With r2SCAN, we obtain for Cu2GeSe3 (copper germanium selenide) (No. 8) (remark: doubtful: it includes the strain energy of another functional's geometry) a relative energy vs. Cc ordering of 65.45 meV atom⁻¹.